Computed values

With ωB97M-V/SMD//B3LYP-D4, we obtain for the transition state in the aqueous oxidation of the Ge-H bond of GeH2(GeH3)-H (a cluster model of germanium) by H2O2 with HCl (3 further explicit waters, etchant at 1 mol/L, its parts already together, one-step oxidation; at this point: Ge-O forms, H-O forms, Ge-H breaks and O-O breaks) (remark: probably too high, as this functional overestimates saddles with a long O-O bond) a bond order (Wiberg) of the Ge–H linkage to the departing fragment of 0.70, a central Ge atomic charge (IAO) of 0.34 e, a leaving H atom charge (IAO) of -0.01 e and a bond order (Wiberg) of the nascent Ge–O bond of 0.11.